Simulation summary

The initial uptake of tricarbonyl(trimethylenemethane)ruthenium after the inhibitor acetic acid (100 Pa; a layer with a one-molecule gap in each cell wherever it stays) on amorphous Si3N4 with 4.3 NH2 and 4.3 NH per nm² versus amorphous SiO2 with 4.1 OH per nm² (precursor at 10 Pa) was studied in transition-state theory on HSE06-D3(BJ)//r2SCAN+rVV10 (no better than guessing on published processes) (remark: r2SCAN+rVV10 missed its lab check on sticking probabilities; first steps on ideal surfaces, not a film's selectivity; one patch of a glass that a learned potential made; the limits are for a further step that takes 1 s or no time; the reference surface relaxed to a lower form; the slab has a lower form; this approach missed its lab check on selectivity; uptake on Si3N4 may be too low), where its lower bound on log10 of the Si₃N₄:SiO₂ uptake-rate ratio at 150 °C equals -3.0, its lower bound on log10 of the Si₃N₄:SiO₂ uptake-rate ratio at 250 °C equals -2.8, its upper bound on log10(r_Si₃N₄/r_SiO₂) at 150 °C equals -1.2 and its upper bound on log10(r_Si₃N₄/r_SiO₂) at 250 °C equals 1.6.